DFT results

At the MACE-MPA-0+D3(BJ) (machine-learned potential) level, Li2BiNbO6 (R3) (+2% biaxial strain in the (10-10) plane) shows a volume of 11.6 Å³/atom.